First-principles data

| Compound | Symmetry | Functional | Result | experiment |
|---|---|---|---|---|
| zinc blende MgS | - | r2SCAN+rVV10, quasi-harmonic to first order | r2SCAN-calculated average linear thermal expansivity at room temperature 5.1 ×10⁻⁶ K⁻¹; linear thermal expansivity α averaged from 300 K to 1000 K using the r2SCAN meta-GGA 6.3 ×10⁻⁶ K⁻¹; thermodynamic Gruneisen parameter γ_th at room temperature from the r2SCAN meta-GGA 0.58; r2SCAN thermal pressure coefficient at room temperature 0.92 MPa/K | MgS (cubic, Fm-3m): linear thermal expansion coefficient = 14.6 10⁻⁶/K |
| UTcC2 | Pnma | r2SCAN, quasi-harmonic to first order | r2SCAN-calculated average linear thermal expansivity at room temperature 5.9 ×10⁻⁶ K⁻¹; linear thermal expansivity α averaged from 300 K to 1000 K using the r2SCAN meta-GGA 7.0 ×10⁻⁶ K⁻¹; thermodynamic Gruneisen parameter γ_th at room temperature from the r2SCAN meta-GGA 1.59; r2SCAN thermal pressure coefficient at room temperature 4.35 MPa/K | - |
| AgPm2 | P4/mmm | r2SCAN, quasi-harmonic to first order | r2SCAN-calculated average linear thermal expansivity at room temperature 11.27 ×10⁻⁶ K⁻¹; linear thermal expansivity α averaged from 300 K to 1000 K using the r2SCAN meta-GGA 11.5 ×10⁻⁶ K⁻¹; thermodynamic Gruneisen parameter γ_th at room temperature from the r2SCAN meta-GGA 1.06; r2SCAN thermal pressure coefficient at room temperature 1.55 MPa/K | - |
| zinc blende ZnS | - | r2SCAN+rVV10, quasi-harmonic to first order | r2SCAN-calculated average linear thermal expansivity at room temperature 6.6 ×10⁻⁶ K⁻¹; linear thermal expansivity α averaged from 300 K to 1000 K using the r2SCAN meta-GGA 7.4 ×10⁻⁶ K⁻¹; thermodynamic Gruneisen parameter γ_th at room temperature from the r2SCAN meta-GGA 0.82; r2SCAN thermal pressure coefficient at room temperature 1.57 MPa/K | linear thermal expansion coefficient = 6.6 10⁻⁶/K (zinc blende, 298 K), Grüneisen parameter = -0.14 (zincblende, low-temperature limit, from thermal expansion) |
| Ga3Fe5Ge2 | Cmcm | r2SCAN, quasi-harmonic to first order | r2SCAN-calculated average linear thermal expansivity at room temperature 14.4 ×10⁻⁶ K⁻¹; linear thermal expansivity α averaged from 300 K to 1000 K using the r2SCAN meta-GGA 15.0 ×10⁻⁶ K⁻¹; thermodynamic Gruneisen parameter γ_th at room temperature from the r2SCAN meta-GGA 1.81; r2SCAN thermal pressure coefficient at room temperature 5.12 MPa/K | - |
| ErSiO | R-3m | r2SCAN, quasi-harmonic to first order | r2SCAN-calculated average linear thermal expansivity at room temperature 7.4 ×10⁻⁶ K⁻¹; linear thermal expansivity α averaged from 300 K to 1000 K using the r2SCAN meta-GGA 8.4 ×10⁻⁶ K⁻¹; thermodynamic Gruneisen parameter γ_th at room temperature from the r2SCAN meta-GGA 1.25; r2SCAN thermal pressure coefficient at room temperature 2.59 MPa/K; r2SCAN a-axis CTE at room temperature 6.0 ×10⁻⁶ K⁻¹; r2SCAN b-axis CTE at room temperature 6.0 ×10⁻⁶ K⁻¹ | - |
| Rh2NiErB | P4/mmm | r2SCAN, quasi-harmonic to first order | r2SCAN-calculated average linear thermal expansivity at room temperature 8.4 ×10⁻⁶ K⁻¹; linear thermal expansivity α averaged from 300 K to 1000 K using the r2SCAN meta-GGA 9.2 ×10⁻⁶ K⁻¹; thermodynamic Gruneisen parameter γ_th at room temperature from the r2SCAN meta-GGA 1.79; r2SCAN thermal pressure coefficient at room temperature 4.75 MPa/K | - |
| PdIr2Sc4 | I4/mmm | r2SCAN, quasi-harmonic to first order | r2SCAN-calculated average linear thermal expansivity at room temperature 8.3 ×10⁻⁶ K⁻¹; linear thermal expansivity α averaged from 300 K to 1000 K using the r2SCAN meta-GGA 8.6 ×10⁻⁶ K⁻¹; thermodynamic Gruneisen parameter γ_th at room temperature from the r2SCAN meta-GGA 1.21; r2SCAN thermal pressure coefficient at room temperature 2.60 MPa/K | - |
| Pd2B | Pnnm | r2SCAN, quasi-harmonic to first order | r2SCAN-calculated average linear thermal expansivity at room temperature 9.38 ×10⁻⁶ K⁻¹; linear thermal expansivity α averaged from 300 K to 1000 K using the r2SCAN meta-GGA 10.5 ×10⁻⁶ K⁻¹; thermodynamic Gruneisen parameter γ_th at room temperature from the r2SCAN meta-GGA 1.81; r2SCAN thermal pressure coefficient at room temperature 5.03 MPa/K | - |
| Ruddlesden-Popper Sr2TiO4 | I4/mmm | r2SCAN, quasi-harmonic to first order | r2SCAN-calculated average linear thermal expansivity at room temperature 11.0 ×10⁻⁶ K⁻¹; linear thermal expansivity α averaged from 300 K to 1000 K using the r2SCAN meta-GGA 12.3 ×10⁻⁶ K⁻¹; thermodynamic Gruneisen parameter γ_th at room temperature from the r2SCAN meta-GGA 1.80; r2SCAN thermal pressure coefficient at room temperature 4.47 MPa/K | linear thermal expansion coefficient = 12.7 10⁻⁶/K (K2NiF4 type, along c, 298 to 1273 K) |
| Al3Co4Fe | Im-3m | r2SCAN, quasi-harmonic to first order | r2SCAN-calculated average linear thermal expansivity at room temperature 9.7 ×10⁻⁶ K⁻¹; linear thermal expansivity α averaged from 300 K to 1000 K using the r2SCAN meta-GGA 11.1 ×10⁻⁶ K⁻¹; thermodynamic Gruneisen parameter γ_th at room temperature from the r2SCAN meta-GGA 1.73; r2SCAN thermal pressure coefficient at room temperature 5.52 MPa/K | - |
| BaRh6B4 | P6/mmm | r2SCAN, quasi-harmonic to first order | r2SCAN-calculated average linear thermal expansivity at room temperature 8.3 ×10⁻⁶ K⁻¹; linear thermal expansivity α averaged from 300 K to 1000 K using the r2SCAN meta-GGA 9.47 ×10⁻⁶ K⁻¹; thermodynamic Gruneisen parameter γ_th at room temperature from the r2SCAN meta-GGA 1.83; r2SCAN thermal pressure coefficient at room temperature 4.49 MPa/K | - |
| LiBa2Fe2N3 | C2/c | r2SCAN, quasi-harmonic to first order | r2SCAN-calculated average linear thermal expansivity at room temperature 12.4 ×10⁻⁶ K⁻¹; linear thermal expansivity α averaged from 300 K to 1000 K using the r2SCAN meta-GGA 13.68 ×10⁻⁶ K⁻¹; thermodynamic Gruneisen parameter γ_th at room temperature from the r2SCAN meta-GGA 1.23; r2SCAN thermal pressure coefficient at room temperature 2.45 MPa/K | - |
| V8O | P42/mnm | r2SCAN, quasi-harmonic to first order | r2SCAN-calculated average linear thermal expansivity at room temperature 6.9 ×10⁻⁶ K⁻¹; linear thermal expansivity α averaged from 300 K to 1000 K using the r2SCAN meta-GGA 7.9 ×10⁻⁶ K⁻¹; thermodynamic Gruneisen parameter γ_th at room temperature from the r2SCAN meta-GGA 1.45; r2SCAN thermal pressure coefficient at room temperature 4.30 MPa/K | - |
| LaRh2P2 | P4/nmm | r2SCAN, quasi-harmonic to first order | r2SCAN-calculated average linear thermal expansivity at room temperature 10.7 ×10⁻⁶ K⁻¹; linear thermal expansivity α averaged from 300 K to 1000 K using the r2SCAN meta-GGA 11.5 ×10⁻⁶ K⁻¹; thermodynamic Gruneisen parameter γ_th at room temperature from the r2SCAN meta-GGA 2.20; r2SCAN thermal pressure coefficient at room temperature 5.00 MPa/K | - |
| Zr3Mn2Ga6 | Pmmn | r2SCAN, quasi-harmonic to first order | r2SCAN-calculated average linear thermal expansivity at room temperature 11.67 ×10⁻⁶ K⁻¹; linear thermal expansivity α averaged from 300 K to 1000 K using the r2SCAN meta-GGA 12.2 ×10⁻⁶ K⁻¹; thermodynamic Gruneisen parameter γ_th at room temperature from the r2SCAN meta-GGA 1.55; r2SCAN thermal pressure coefficient at room temperature 3.61 MPa/K | - |
| Sc8C2N3 | C2/m | r2SCAN, quasi-harmonic to first order | r2SCAN-calculated average linear thermal expansivity at room temperature 8.0 ×10⁻⁶ K⁻¹; linear thermal expansivity α averaged from 300 K to 1000 K using the r2SCAN meta-GGA 9.4 ×10⁻⁶ K⁻¹; thermodynamic Gruneisen parameter γ_th at room temperature from the r2SCAN meta-GGA 1.29; r2SCAN thermal pressure coefficient at room temperature 2.88 MPa/K | - |
| GaScZnO4 | R3m | r2SCAN, quasi-harmonic to first order | r2SCAN-calculated average linear thermal expansivity at room temperature 5.4 ×10⁻⁶ K⁻¹; linear thermal expansivity α averaged from 300 K to 1000 K using the r2SCAN meta-GGA 7.0 ×10⁻⁶ K⁻¹; thermodynamic Gruneisen parameter γ_th at room temperature from the r2SCAN meta-GGA 1.05; r2SCAN thermal pressure coefficient at room temperature 2.95 MPa/K | - |
| Y2Mo2C3 | C2/m | r2SCAN, quasi-harmonic to first order | r2SCAN-calculated average linear thermal expansivity at room temperature 5.7 ×10⁻⁶ K⁻¹; linear thermal expansivity α averaged from 300 K to 1000 K using the r2SCAN meta-GGA 6.77 ×10⁻⁶ K⁻¹; thermodynamic Gruneisen parameter γ_th at room temperature from the r2SCAN meta-GGA 1.23; r2SCAN thermal pressure coefficient at room temperature 2.72 MPa/K | - |
| Pd6MnNb | P4/mmm | r2SCAN, quasi-harmonic to first order | r2SCAN-calculated average linear thermal expansivity at room temperature 11.56 ×10⁻⁶ K⁻¹; linear thermal expansivity α averaged from 300 K to 1000 K using the r2SCAN meta-GGA 11.9 ×10⁻⁶ K⁻¹; thermodynamic Gruneisen parameter γ_th at room temperature from the r2SCAN meta-GGA 2.30; r2SCAN thermal pressure coefficient at room temperature 6.07 MPa/K | - |
| Al3Cu2 | P-3m1 | r2SCAN, quasi-harmonic to first order | r2SCAN-calculated average linear thermal expansivity at room temperature 14.1 ×10⁻⁶ K⁻¹; linear thermal expansivity α averaged from 300 K to 1000 K using the r2SCAN meta-GGA 15.2 ×10⁻⁶ K⁻¹; thermodynamic Gruneisen parameter γ_th at room temperature from the r2SCAN meta-GGA 1.86; r2SCAN thermal pressure coefficient at room temperature 4.78 MPa/K | - |
| Sc2Pt2O7 | Fd-3m | r2SCAN, quasi-harmonic to first order | r2SCAN-calculated average linear thermal expansivity at room temperature 7.3 ×10⁻⁶ K⁻¹; linear thermal expansivity α averaged from 300 K to 1000 K using the r2SCAN meta-GGA 8.8 ×10⁻⁶ K⁻¹; thermodynamic Gruneisen parameter γ_th at room temperature from the r2SCAN meta-GGA 1.75; r2SCAN thermal pressure coefficient at room temperature 4.83 MPa/K; r2SCAN a-axis CTE at room temperature 7.3 ×10⁻⁶ K⁻¹; r2SCAN b-axis CTE at room temperature 7.3 ×10⁻⁶ K⁻¹ | - |
| InGd3O6 | R-3 | r2SCAN, quasi-harmonic to first order | r2SCAN-calculated average linear thermal expansivity at room temperature 6.4 ×10⁻⁶ K⁻¹; linear thermal expansivity α averaged from 300 K to 1000 K using the r2SCAN meta-GGA 7.4 ×10⁻⁶ K⁻¹; thermodynamic Gruneisen parameter γ_th at room temperature from the r2SCAN meta-GGA 1.21; r2SCAN thermal pressure coefficient at room temperature 2.75 MPa/K | - |
| CoMoSi | Pnma | r2SCAN, quasi-harmonic to first order | r2SCAN-calculated average linear thermal expansivity at room temperature 5.86 ×10⁻⁶ K⁻¹; linear thermal expansivity α averaged from 300 K to 1000 K using the r2SCAN meta-GGA 6.4 ×10⁻⁶ K⁻¹; thermodynamic Gruneisen parameter γ_th at room temperature from the r2SCAN meta-GGA 1.44; r2SCAN thermal pressure coefficient at room temperature 4.21 MPa/K | - |
| B3 AlP | - | r2SCAN, quasi-harmonic to first order | r2SCAN-calculated average linear thermal expansivity at room temperature 3.5 ×10⁻⁶ K⁻¹; linear thermal expansivity α averaged from 300 K to 1000 K using the r2SCAN meta-GGA 4.5 ×10⁻⁶ K⁻¹; thermodynamic Gruneisen parameter γ_th at room temperature from the r2SCAN meta-GGA 0.56; r2SCAN thermal pressure coefficient at room temperature 0.93 MPa/K; r2SCAN a-axis CTE at room temperature 3.5 ×10⁻⁶ K⁻¹; r2SCAN b-axis CTE at room temperature 3.5 ×10⁻⁶ K⁻¹ | linear thermal expansion coefficient = 4.5 10⁻⁶/K (300 K) |
| Ni3Hf3Sb4 | I-43d | r2SCAN, quasi-harmonic to first order | r2SCAN-calculated average linear thermal expansivity at room temperature 10.5 ×10⁻⁶ K⁻¹; linear thermal expansivity α averaged from 300 K to 1000 K using the r2SCAN meta-GGA 10.9 ×10⁻⁶ K⁻¹; thermodynamic Gruneisen parameter γ_th at room temperature from the r2SCAN meta-GGA 1.97; r2SCAN thermal pressure coefficient at room temperature 4.19 MPa/K | - |
| ZrSc4N4 | I4/m | r2SCAN, quasi-harmonic to first order | r2SCAN-calculated average linear thermal expansivity at room temperature 7.2 ×10⁻⁶ K⁻¹; linear thermal expansivity α averaged from 300 K to 1000 K using the r2SCAN meta-GGA 8.5 ×10⁻⁶ K⁻¹; thermodynamic Gruneisen parameter γ_th at room temperature from the r2SCAN meta-GGA 1.45; r2SCAN thermal pressure coefficient at room temperature 3.68 MPa/K | - |
| Sc3ZrB8 | P6/mmm | r2SCAN, quasi-harmonic to first order | r2SCAN-calculated average linear thermal expansivity at room temperature 5.9 ×10⁻⁶ K⁻¹; linear thermal expansivity α averaged from 300 K to 1000 K using the r2SCAN meta-GGA 7.83 ×10⁻⁶ K⁻¹; thermodynamic Gruneisen parameter γ_th at room temperature from the r2SCAN meta-GGA 1.32; r2SCAN thermal pressure coefficient at room temperature 3.51 MPa/K | - |
| Pd2CaSi | Pnma | r2SCAN, quasi-harmonic to first order | r2SCAN-calculated average linear thermal expansivity at room temperature 13.3 ×10⁻⁶ K⁻¹; linear thermal expansivity α averaged from 300 K to 1000 K using the r2SCAN meta-GGA 14.01 ×10⁻⁶ K⁻¹; thermodynamic Gruneisen parameter γ_th at room temperature from the r2SCAN meta-GGA 1.90; r2SCAN thermal pressure coefficient at room temperature 4.19 MPa/K | - |
| Ir2Ru | P-3m1 | r2SCAN, quasi-harmonic to first order | r2SCAN-calculated average linear thermal expansivity at room temperature 6.69 ×10⁻⁶ K⁻¹; linear thermal expansivity α averaged from 300 K to 1000 K using the r2SCAN meta-GGA 7.0 ×10⁻⁶ K⁻¹; thermodynamic Gruneisen parameter γ_th at room temperature from the r2SCAN meta-GGA 2.50; r2SCAN thermal pressure coefficient at room temperature 7.20 MPa/K | - |
| MnNi4 | I4/m | r2SCAN, quasi-harmonic to first order | r2SCAN-calculated average linear thermal expansivity at room temperature 11.55 ×10⁻⁶ K⁻¹; linear thermal expansivity α averaged from 300 K to 1000 K using the r2SCAN meta-GGA 12.3 ×10⁻⁶ K⁻¹; thermodynamic Gruneisen parameter γ_th at room temperature from the r2SCAN meta-GGA 1.81; r2SCAN thermal pressure coefficient at room temperature 6.35 MPa/K | - |
| Tm2SrO4 | Pnma | r2SCAN, quasi-harmonic to first order | r2SCAN-calculated average linear thermal expansivity at room temperature 9.2 ×10⁻⁶ K⁻¹; linear thermal expansivity α averaged from 300 K to 1000 K using the r2SCAN meta-GGA 10.3 ×10⁻⁶ K⁻¹; thermodynamic Gruneisen parameter γ_th at room temperature from the r2SCAN meta-GGA 1.46; r2SCAN thermal pressure coefficient at room temperature 3.60 MPa/K | - |